DFT results

4H-SiC (P63mc), Ti on Si's site next to a vacancy of C, 4H polytype, charge -1, spin 1/2, on the hexagonal site of C and the quasi-cubic site of Si, about Cs symmetry, nucleus: C with 4 Si at 1.88 to 1.90 Å, 6.33 Å from the atom with the most spin, mean of 2 alike | HSE06 | smallest-magnitude principal component of the carbon-13 HFC tensor: 5.59 MHz | principal ¹³C hyperfine coupling constant of intermediate magnitude: 5.65 MHz | ¹³C hyperfine tensor eigenvalue with the largest absolute value: 8.18 MHz | core-polarization contribution to the ¹³C isotropic hyperfine coupling constant: -0.71 MHz